Calculated properties

gas-phase dissociative ionization e⁻ + Hhfac → CF3C(O)CHC(CF2)OH⁺ + F + 2 e⁻, parent molecule: hexafluoroacetylacetone (enol) | B2GP-PLYP-D3(BJ)//ωB97X-D3(BJ) (remark: this method's mean absolute error is over its lab check's limit) | thermochemical threshold energy at 0 K: 13.26 eV
amorphous SiO₂ surface at a coverage of 4.1 OH per nm², C atom (in C2H5Al; bonded to 2 H, C and Al) of the adsorbed product of the step O-H* + O-AlEt2* → (O)2AlEt* + C2H6 (earlier: AlEt3 monomer binds at O-H and loses Et as C2H6), coverage 0.69 per nm² | HSE06 ΔSCF on r2SCAN+rVV10 geometries (remark: not checked against measurements; one small patch, and a learned potential made the glass; the surface is metastable, as it has a lower form; the product may have lower forms) | core-level C 1s binding-energy shift (relative to C bonded to 2 H, C and Al in gaseous AlEt3): 0.76 eV
an isolated pair of neutral Ba and La atoms, lowest electronic state found, positive if the La end is positive | scalar-relativistic r2SCAN | dipole moment (1.4 Å apart): -0.03 D | dipole moment (1.5 Å apart): 0.14 D | dipole moment (1.6 Å apart): 0.35 D | dipole moment (1.8 Å apart): 0.38 D | dipole moment (2 Å apart): -0.04 D | dipole moment (2.2 Å apart): -0.60 D
bare (110) face of tungsten, MoCl5 adsorbed on a full inhibitor layer of trimethoxy(propyl)silane (bound by Si(nPr)(OMe)3 → SiC5H13O2* + CH2O* + ½ H2; 2.0 per nm²), 1.48 nm² cell | transition-state theory on r2SCAN+rVV10 (remark: not checked against measurements; the reference layer relaxed to a lower form; with estimated vibrations) | Arrhenius activation energy of molecular desorption (400 °C): 2.48 eV | log10 of the prefactor of molecular desorption in s⁻¹ (400 °C): 18.7 | log10 of the rate constant of molecular desorption in s⁻¹ (250 °C): -5.2 | log10 of the rate constant of molecular desorption in s⁻¹ (400 °C): 0.1 | log10 of the rate constant of molecular desorption in s⁻¹ (550 °C): 3.5
gas-phase dissociative ionization e⁻ + GaMeCl2 → GaMeCl + Cl⁺ + 2 e⁻ | B2GP-PLYP-D3(BJ)//ωB97X-D3(BJ) (remark: not checked against measurements) | thermochemical threshold energy at 0 K: 17.25 eV
TiF₂* + H* → TiF* + HF* on the Si-terminated C49-TiSi₂(021) surface (lattice parameters a < c < b) | r2SCAN+rVV10//rev-vdW-DF2 (remark: this method puts whole depositions too far uphill; the surface itself rearranges) | reaction energy (each species adsorbed separately): 1.67 eV
inward diffusion of N at the Ru(0001) surface, the most weakly bound atom of an adsorbed layer of 5.2 N atoms/nm² (3 per cell), with the others left on the surface, from its most stable site on the surface to that up to 2.15 Å deep | r2SCAN+rVV10 on rescaled rev-vdW-DF2 geometries (remark: not checked against measurements) | overall barrier (without zero-point energy): 2.84 eV
Al_Rh at the asymmetric Σ75 (3 4̄ 0)/(2 1̄1 10) GB (θ = 52.2°) in CsCl-structured RhAl, lowest arrangement found, 6.01 antisite atoms per nm² | LAK + Landauer transport (remark: the same calculation in r2SCAN missed its lab check on pure metals' clean boundaries) | specific resistance: 5.27 fΩ m² | mean electron reflection probability (incident from the (3 -4 0) grain): 68.2 % | mean electron reflection probability (incident from the (2 -11 10) grain): 68.0 % | Landauer conductance per area: 0.1291 ×10¹⁵ S/m²
polar orthorhombic (Pca21) ZrO₂ with Ge on 6.25% of the cation sites, (001) film at 0% biaxial strain, one quasi-random Zr30Ge2O64 cell, lowest unconstrained path found for polarization reversal in 32 formula units | HSE06 on r2SCAN+rVV10 geometries (remark: not checked against measurements) | switching barrier: 5.7 meV per formula unit
dipolar dissociation (DD) channel e⁻ + CHF₂Cl → Cl⁻ + [CHF₂]⁺ + e⁻ (gas phase) | CCSD(T)//ωB97X-D3(BJ) (remark: not checked against measurements) | thermochemical threshold energy at 0 K: 8.79 eV
elementary step CH₃CHCHN(CH₂)CH₂* + * → CH₂CHCHN(CH₂)CH₂* + H* on NiSi₂(111) with Si termination | rev-vdW-DF2 (remark: this method missed its lab check) | activation barrier from the adsorbed reactant: 1.22 eV
V_O in a-In-Ga-Zn-O (In:Ga:Zn = 2:1:1), mean over 3 sites with 2 In + 1 Ga around the O site | HSE06 hybrid DFT (remark: a learned potential made the glass; not checked against measurements; the RPA puts such levels lower in energy; some of its traps are shallow in r2SCAN, and may ionise in a larger cell) | transition level below conduction band (+2/0): 0.14 eV | transition level below conduction band (+2/0, after any downhill hop at each charge): -0.27 eV | transition level below conduction band (+2/0, with both charges kept at one site): 0.14 eV